Calculated properties

compound & symmetry & system & functional & remark & result \\
\hline
NiSi(010) (clean surface, Pnma indexing, b = shortest axis) & - & surface Si atom (bonded to 4 Ni and Si, and to S of the adsorbate; level with the adsorbate-free surface's top heavy atom) beside reacted MeSH (split into CH3S (on Si) and H (on Si)), θ = 0.89 nm⁻² & r²SCAN+rVV10 & the thin slab distorts; the surface is metastable, as it has a lower form; other products may be lower & minimum Si–Ni bond length 2.25 angstrom; longest Si–Ni bond length 2.38 angstrom; Si–Si bond length 2.48 angstrom; Si–S(ads) bond length 2.29 angstrom \\
gas-phase reaction Ru(dmbd)(CO)3 → Ru(CO)3 + dmbd & - & dmbd: 2,3-dimethylbutadiene & a collision-limit estimate on ωB97M(2)//PBE0-D3(BJ) with Lindemann falloff & not checked against measurements & log₁₀ k_ub (s⁻¹), upper bound at T = 300 °C and p(N₂) = 100 Pa -7.9 \\
InGaZnO4 (R3m) with Ce on 11.1% of the Ga sites (1.4×10²¹ cm⁻³) & - & crystal with Ga and Zn in separate layers, periodic array of neutral dopants, at the undoped r2SCAN lattice, no spin-orbit coupling & HSE06 on r²SCAN geometries & not checked against measurements & computed mean in-gap impurity-band position ⟨E_IB⟩ − E_VBM (majority spin) 2.89 eV; computed low-energy edge of the spin-majority impurity band (IB) in the forbidden gap, measured from the VB top 2.69 eV; computed highest energy of the dopant-induced gap band in the majority spin channel with respect to the VBM 2.92 eV; fractional occupancy f of the majority-spin impurity band within the gap 100 %; fraction of the majority-spin in-gap impurity band localized on Ce 91 %; weight on the first coordination shell of Ce of the majority-spin impurity band (IB) within the bandgap 1 % \\
RhGe & Pnma & r2SCAN structure, axes b < a < c & LAK + Boltzmann transport with a constant mean free path & the same calculation in r2SCAN missed its lab check; a component's sign depends on the scattering that is assumed; so anisotropic that a polycrystal's value can lie far from the mean & ordinary Hall effect (OHE) coefficient in a weak a-axis magnetic field at 295 K (negative for electrons) 4.05 ×10⁻¹⁰ m³/C; ordinary Hall coefficient R_0 at 295 K in a weak field parallel to b (negative for electron-like carriers) -0.981 ×10⁻¹⁰ m³/C; low-field ordinary Hall coefficient R_H at 295 K for B ∥ c 4.73 ×10⁻¹⁰ m³/C; direction-averaged ordinary low-field Hall coefficient R_H at 295 K (negative for electrons) 2.60 ×10⁻¹⁰ m³/C \\